crystal & space group & case & functional & remark & result \\
\hline
amorphous Ga-Zn oxide (Ga:Zn = 5:1) & - & O atom (bonded to 3 Ga; 3.61 Å from the defect) at an O vacancy with one H 2.0 Å away (charge -1; as H on metal; the missing O was bonded to 3 Ga; the metals nearest to the vacant site are Ga at 1.2 Å, Ga at 1.5 Å, Ga at 2.9 Å, Ga at 3.3 Å and Ga at 3.5 Å) & r2SCAN meta-GGA & such values missed their lab check; a learned potential made the glass; metals trap two of the electrons; includes a lasting rearrangement of the glass & C_Q(¹⁷O) 5.12 MHz; electric-field-gradient (EFG) asymmetry η 0.78 \\
In1 P1 & - & nearest-neighbor Vac$_\text{In}$–S$_\text{P}$ pair, lowest-energy structure taken separately for each charge & HSE06 hybrid DFT & - & thermodynamic transition level ε(-1/-2) relative to the valence band maximum at a hydrostatic volumetric strain of -1.5% 0.664 eV; thermodynamic transition level ε(-1/-2) relative to the valence band maximum at a hydrostatic volumetric strain of +1.5% 0.734 eV; charge transition level ε(-1/-2) relative to the VBM at -2% biaxial strain in the (001) plane, most favorable defect orientation 0.613 eV; charge transition level ε(-1/-2) relative to the VBM at +2% biaxial strain in the (001) plane, most favorable defect orientation 0.636 eV; (-1/-2) charge transition level above the VBM at -1% strain under uniaxial stress along [110], most favorable defect orientation 0.657 eV; (-1/-2) charge transition level above the VBM at +1% strain under uniaxial stress along [110], most favorable defect orientation 0.687 eV \\
zero-bias MIM junction of FE HfO$_{2}$(001) (Pca2_1) with W(110) on both sides & - & 8 cation planes thick, bcc W strained to fit the film, abrupt single-domain model, polarization counted from cubic fluorite, with 1/2 N added for each outermost cation at its top interface, polarized toward the top interface, at the interface that the polarization points toward & r2SCAN+rVV10 & not checked against measurements & number of contacts per unit area between film N and electrode W atoms 11.5 per nm²; smallest interatomic separation between film-side N and electrode-side W 2.01 Å; average length of interfacial contacts between N atoms of the film and W atoms of the electrode 2.12 Å; number of contacts per unit area between film O and electrode W atoms 10.2 per nm²; smallest interatomic separation between film-side O and electrode-side W 2.06 Å; average length of interfacial contacts between O atoms of the film and W atoms of the electrode 2.23 Å \\
4H-SiC & - & nearest-neighbor O$_\text{C}$–Ga$_\text{Si}$ pair, lowest-energy structure taken separately for each charge & r2SCAN meta-GGA & not checked against measurements & lowest of the three principal elastic dipole components, charge +1, Fermi level pinned to the VBM (positive = lattice dilation) 1.1 eV; elastic dipole tensor, middle principal component, q = +1, E$_{F}$ at VBM, positive if the defect expands the lattice 4.5 eV; maximum eigenvalue of the elastic dipole tensor P$_{ij}$ for q = +1 and E$_{F}$ = E$_{VBM}$ (positive = expansive) 4.5 eV \\
isolated Pt adatom on Au(111) under 3% biaxial tensile strain & - & - & r2SCAN+rVV10 & this method missed its lab check on metal adatoms & adatom binding energy relative to the free atom (negative = bound) -4.498 eV \\
Al1 As1 & - & nearest-neighbor Te$_\text{As}$–C$_\text{As}$ pair, charge 0, Cs symmetry, local vibrational mode: the 12th highest of 13 found about its light atoms, mostly of atoms other than the defect's C, in a phonon gap & r2SCAN meta-GGA & further local modes may be missing & modal KE fraction (Al neighbour, 2.00 Å from defect C) 0.16; proportion of the vibrational mode's kinetic energy carried by an Al neighbour 2.03 Å away from the C of the defect (greatest share of 3 such neighbours) 0.14; proportion of the vibrational mode's kinetic energy carried by an Al neighbour 2.03 Å away from the C of the defect (2nd greatest share of 3 such neighbours) 0.13; fractional contribution of the defect's carbon atom to the kinetic energy of the mode 0.10; kinetic energy distribution (KED) fraction for the 3rd most contributing of 3 Al atoms located 2.03 Å from the defect C 0.09 \\
inward diffusion of B at the Al-terminated Al3Ti(110) surface & - & 1.4 B atoms/nm², from its most stable site up to 2.15 Å deep to that 2.15 to 5 Å deep & rev-vdW-DF2 + harmonic transition-state theory & not checked against measurements & rate constant at 200 °C expressed as log₁₀(k/s⁻¹) -1.6; rate constant at 300 °C expressed as log₁₀(k/s⁻¹) 1.0; rate constant at 400 °C expressed as log₁₀(k/s⁻¹) 2.8 \\
Mo1 Si2 & I4/mmm, tetragonal & cleavage fracture on a (001) plane decorated with In_Si substitutional defects, C11b-type structure, In coverage 2.44 nm⁻² (1 per 4 in-plane primitive cells), neutral supercell, cut across a 1.33 Å interplanar gap, both faces Si-terminated & RPBE on rescaled r2SCAN geometries & not checked against measurements; may be of another magnetic state & relaxed ΔW$_{sep}$ per In atom (bulk-to-surface E$_{seg}$, negative if embrittling) -2.57 eV; relative change in relaxed cleavage energy compared with the pristine crystal -22.7 %; energy per unit cross-sectional area to cleave into two relaxed surfaces 3.36 J m⁻² \\
a-SiCN:H (21 at.% H, Si$_{46}$N$_{32}$C$_{26}$H$_{28}$) & - & reaction Si-N + H2 → Si-H + H-N of one molecule with one Si-N bond, minimum over the sampled bonds of this type & rev-vdW-DF2 on r2SCAN+rVV10 geometries & the same calculation in r2SCAN+rVV10 missed its lab check on reaction energies; the glass is a bond-switching model; this glass's gap and easiest reactions may be those of defects & E(product) − E(empty glass) − E(free molecule) -0.73 eV \\
reaction Al(Me-amd)Cl* → Al(Me-amd)* + Cl* on Al/Cu-terminated η2-CuAl(001) (axes b < c < a) & - & Me-amd: N,N'-dimethylacetamidinate & rev-vdW-DF2 & - & TS Al···Cl distance (bond cleavage) 3.31 Å; imaginary frequency of the transition state (magnitude, rigid slab) 41 cm^-1; total net Bader charge of the adsorbed species in the TS geometry -1.01 e; ZPE correction to the forward barrier -0.03 eV \\
oxygen vacancy near the interface between amorphous Al$_{2}$O$_{3}$ and SnO(001) & - & 2.6 Å from interface 2 in a-Al$_{2}$O$_{3}$, coordinated by 3 Al & HSE06+D3(BJ) & one site in one model; one charge is only metastable; this method missed its lab check; includes rebonding & ΔQ (+1/0) 6.3 amu^½ Å \\
zb-AlN:Be,Ti with Be on 16.7% and Ti on 16.7% of cation sites & - & zero stress, one Al$_{32}$Be$_{8}$Ti$_{8}$N$_{48}$ special quasirandom structure (SQS) & r2SCAN meta-GGA & not checked against measurements & cell length a 4.353 Å \\
amorphous In-Zn-O with In:Zn = 1:2 & - & O atom (bonded to 3 In and 1 Zn at 1.95 to 2.59 Å), sample 4, generated by quenching, no defect introduced & HSE06 on r2SCAN geometries & such values missed their lab check; a learned potential made the glass & C_Q(¹⁷O) 4.16 MHz \\
the reaction SiH2Cl2* → SiHCl2* + H* on Ni-terminated δ-Ni2Si(100) (axes b < a < c) precovered with 2.9 PF3 per nm² & - & 1.05 nm² cell & harmonic transition-state theory on rev-vdW-DF2 & this method missed its lab check on clean surfaces' barriers; the layer rearranges into a higher form than its reference, and a lower one may exist & 300 °C reverse rate constant per site at unit coverages, log10(k/s⁻¹) 9.3; log10 of the reactive sticking probability at 300 °C, assuming no blocking by the layer 0.0 \\
vacant O site near the boundary between a nitrided SiO$_{2}$ film and the polar faces of the 4H polytype of SiC & - & 0.4 Å into the amorphous SiO2 from interface 1, the Si face, (0001), of 4H-SiC against nitrided SiO2, total charge 0, reaction: Si-Si + NH3 → Si-NH2 + H-Si & r2SCAN meta-GGA & one path at one site in one model; an end point may not be fully relaxed; may include a change elsewhere in the stack; the path dips below its start; not checked against measurements & energy of the reaction-path starting point relative to the neutral site and NH$_{3}$ at infinite separation 0.04 eV \\
aqueous [Fe(C3H4N2)2(H2O)4]²⁺ & - & octahedral, quintet, ligand bound by 2 ring N, protonated at ring N ×2; ligand, in any protonation state: pyrazole & B3LYP-D4/C-PCM with no outer waters & - & highest vibrational wavenumber in the harmonic approximation 3832 cm^-1 \\
intermediate in the aqueous cleavage of the Ge-Si bond of GeH(SiH3)(OH)-SiH3 (a cluster model of SiGe) by OH⁻ with N(CH3)4⁺ & - & 3 further explicit waters, etchant at 1 mol/L, its parts already together, direct path with no adduct; at this point: with the bond broken and a new group on the center & ωB97M-V/SMD//B3LYP-D4 & - & IAO-derived charge of the germanium center 0.99 e; IAO charge on the leaving Si -0.29 e \\
wurtzite-phase Al$_{0.67}$Sc$_{0.33}$N(0001) capacitor with IrO$_{2}$-terminated SrIrO$_{3}$(001) top and bottom electrodes shorted together & - & 8 cation planes thick, ordered alloy with zigzag chains of the rarer cation, cubic perovskite SrIrO3 strained to fit the film, single domain & r2SCAN+rVV10 & not checked against measurements & lower principal misfit strain in the electrode fitted to the film (+ tensile, − compressive) 0.6 %; maximum principal strain of the electrode matched to the film (tensile positive) 5.1 % \\
HfO2 on Si(001) & - & Si atom (bonded to 1 O at 1.67 Å and 2 Si at 2.38 Å; 2.1 Å from the defect's centre; 1.9 Å into the Si from the interface) at a Si vacancy (charge 0; 0.4 Å into the Si from the interface) in a stack & r2SCAN ΔSCF on HSE06 geometries & atoms' shifts narrowly missed their lab check; one small model of the interface; the frozen core made Si's shifts 12% too large in test molecules & Si 2p core-level shift (CLS) referenced to the same atom in the defect-free cell 1.23 eV \\
amorphous Ga-Zn-O with Ga:Zn = 1:5 & - & O atom (neighbours Ga at 1.88 Å (which has 4 O), Ga at 1.93 Å (3 O), Zn at 2.07 Å (4 O), Zn at 2.09 Å (4 O); 3.27 Å from the defect) at an O vacancy holding one H (charge 0; as H on metal; the missing O was bonded to 1 Ga and 2 Zn; nearest metals Ga at 1.8 Å, Zn at 1.9 Å, Zn at 1.9 Å, Zn at 3.2 Å and Zn at 3.3 Å) & LAK on r2SCAN geometries & not checked against measurements; a learned potential made the glass; it may ionize in a larger cell; this form is never the stable one in HSE06 & isotropic hyperfine interaction constant of the ¹⁷O nucleus -99.0 MHz; smallest-magnitude principal value of the ¹⁷O hyperfine tensor -89.0 MHz; intermediate-magnitude principal component of the oxygen-17 hyperfine interaction -90.0 MHz; ¹⁷O hyperfine principal value (largest in magnitude) -119 MHz \\
underdense amorphous InGaZnO$_{4}$ of density 5.24 g/cm³ & - & O atom (neighbours Ga at 1.88 Å (which has 4 O), Zn at 1.95 Å (4 O), In at 2.13 Å (6 O), Zn at 2.16 Å (4 O)), no defects, quench #7, broadening = 1 eV, energy calibrated to expt. ZnO peak & LAK with a full core hole on r2SCAN geometries & not checked against measurements; a learned potential made the glass & X-ray absorption cross-section σ at O K-edge peak 1 of 2 1.00 Mb; O K-edge XAS peak cross-section (peak 2 of 2) 0.33 Mb \\
amorphous Si$_{2}$N$_{2}$O (NH$_{2}$: 1.7 nm⁻², OH: 3.4 nm⁻², NH: 3.4 nm⁻²) & - & Hf atom (bonded to 4 F, and to 2 N of the surface) of intact adsorbed HfF4, surface coverage 0.85 nm⁻² & r2SCAN ΔSCF on r2SCAN+rVV10 geometries & not checked against measurements; one small patch, and a learned potential made the glass; the surface is metastable, as it has a lower form; less sure for a transition metal in a compound & ΔBE(Hf 4f7/2) vs. gas-phase HfF$_{4}$ (reference Hf bonded to 4 F) -2.93 eV; initial-state term of ΔE$_{B}$(Hf 4f7/2) relative to Hf attached to 4 F in HfF$_{4}$ gas -1.52 eV; final-state relaxation contribution to the Hf 4f7/2 chemical shift from hafnium bonded to 4 fluorine atoms in the free HfF$_{4}$ molecule -1.41 eV \\
CF$_{3}$CO(ads) → CCF$_{3}$(ads) + O(ads) on the Rh(100) surface & - & - & harmonic transition-state theory on rev-vdW-DF2 & this method missed its lab check on barriers & log10 of the forward rate constant in s⁻¹ at 200 °C 2.4; log10 of the forward rate constant in s⁻¹ at 300 °C 4.3; log10 of the forward rate constant in s⁻¹ at 400 °C 5.6; 300 °C reverse rate constant per site at unit coverages, log10(k/s⁻¹) 1.1 \\
reaction Ru(tmm)(CO)3* → Ru(tmm)(CO)2* + CO* on Ru(10-15) precovered with 8.9 O per nm² & - & 1.69 nm² cell, tmm: trimethylenemethane & harmonic transition-state theory on RPBE//rev-vdW-DF2 & the layer has a lower arrangement that the search missed; the barrier may be far too high, as the path may not begin at the reactant's lowest pose; the layer rearranges into a higher form than its reference, and a lower one may exist; the search may have missed a lower arrangement of the layer; may be too fast, as any rise to the separated fragments isn't counted & log10 of the reactive sticking probability at 300 °C, assuming no blocking by the layer -10.6 \\
NbN & P-6m2 & Au incorporated on the N sublattice & r2SCAN meta-GGA & - & partial charge on gold from Bader analysis -1.00 e; μ(Au) 0.13 Bohr magnetons; relaxation volume ΔV$_{rel}$ 18.9 Å3; minimum Au-Nb distance 2.43 Å; minimum Au-N distance 2.95 Å \\
hydroxylated (101) face of α-cristobalite SiO$_{2}$ with 4.9 OH nm⁻² present as single silanols & - & band of the bend of CH bonded to two C and Ru (mixed with the C-C stretch of CH bonded to two C and Ru; the 4th highest in wavenumber of 5 such; 2 modes per cell) at the reacting site before the step O-Ru(C5H5)* + H2O + H2O → O-Ru(OH)* + CpH + H2O (earlier: RuCp2 binds at O-H and loses Cp as CpH), cell area 1.6 nm² & DFT (PBEsol) & not checked against measurements & integrated IR absorption intensity per cell, polarised along the surface normal 88 km/mol \\
a 4-atom Re cluster on bare monoclinic HfO2(-111) & - & unreacted with the surface & DFT (PBEsol) & the same calculation in r2SCAN+rVV10 missed its lab check; rests on an intact structure that is metastable against reacting with the surface & energy of the non-flat (heaped or upright) geometry referenced to the flat-lying geometry 0.41 eV \\
AlSb (F-43m) with Si on 3.12% of the Al sites (5.4×10²⁰ cm⁻³) & - & periodic array of neutral dopants, at the undoped r2SCAN+rVV10 lattice, no spin-orbit coupling & LAK on r2SCAN geometries & not checked against measurements; its carriers are neither clearly free nor bound; the conduction band edge is ill-defined & doping-induced energy shift of the lowest sublevel of the split minority-spin conduction band minimum -0.173 eV; share of the minority-spin CBM spectral weight carried by the lowest split level 32 %; change in energy with doping of the next-to-lowest level split from the bottom of the conduction band, for minority spin 0.021 eV; spectral weight of the 2nd-lowest sublevel of the split CB edge for minority spin 60 % \\
amorphous In-Zn-O with In:Zn = 2:1 & - & O atom (bonded to 3 In and 1 Zn; 3.34 Å from the defect) at an O vacancy holding one H (charge -1; as H on metal; the missing O was bonded to 3 In; nearest metals In at 1.8 Å, In at 2.0 Å, In at 3.0 Å, In at 3.5 Å and Zn at 3.5 Å) & r2SCAN meta-GGA & not checked against measurements; a learned potential made the glass; it may ionize in a larger cell; metals trap two of the electrons, and in HSE06 such forms are almost never as stable as charge +1; includes a lasting rearrangement of the glass; without the cell's charged background, about 0.2 eV higher per unit of positive charge; with the core hole its sign may differ & initial-state O 1s core-level shift (CLS) from the mean O binding energy in the defect-free film -0.25 eV; O 1s binding energy shift in the initial-state approximation, relative to the same atom without the defect -0.21 eV \\
rutile SnO$_{2}$ & P4$_{2}$/mnm, tetragonal & vacancy-mediated tantalum diffusion on the tin sublattice, path: the lowest for long-range travel along one line, charge -3 & HSE06 hybrid DFT & not checked against measurements & lowest eigenvalue of the saddle-point elastic dipole tensor relative to the orientation-averaged ground state (positive for lattice expansion) -9.6 eV; intermediate principal value of the saddle-point elastic dipole tensor relative to the orientation-averaged ground state (positive = expansive) -2.4 eV; maximum eigenvalue of the elastic dipole difference P$_{saddle}$ − ⟨P$_{gs}$⟩, with ⟨ ⟩ the average over orientations (positive = expansive) 20.0 eV \\
fluorinated monoclinic HfO2(-111), with 18.3 F per nm² & - & reaction Hf* + F* + Hacac(g) → Hf(acac)* + HF(g) at a top Hf atom (originally bonded to 6 F; already out on the surface, 6.3 Å from its lattice site), in a rebuilt form of the surface, 1.31 nm² cell & RPBE//r2SCAN+rVV10 & not checked against measurements; the surface has many rebuilt forms, and lower ones may exist; the surface is metastable, as it has a lower form & reaction energy of the ligand's uptake 0.45 eV \\
amorphous mixed oxide of indium, gallium and zinc in the atomic proportions 2:1:2 & - & O atom (neighbours Zn at 1.95 Å (which has 4 O), Ga at 2.07 Å (5 O), In at 2.21 Å (6 O), In at 2.29 Å (6 O); 3.53 Å from the defect) at an O vacancy holding one H (charge +1; as H on metal; the missing O was bonded to 2 Ga and 1 Zn; nearest metals Ga at 1.7 Å, Zn at 2.1 Å, Ga at 2.8 Å, Zn at 2.9 Å and In at 3.4 Å) & r2SCAN meta-GGA & not checked against measurements; a learned potential made the glass; includes a lasting rearrangement of the glass; without the cell's charged background, about 0.2 eV higher per unit of positive charge; with the core hole its sign may differ & initial-state O 1s core-level shift (CLS) from the mean O binding energy in the defect-free film 0.26 eV; O 1s binding energy shift in the initial-state approximation, relative to the same atom without the defect 1.15 eV \\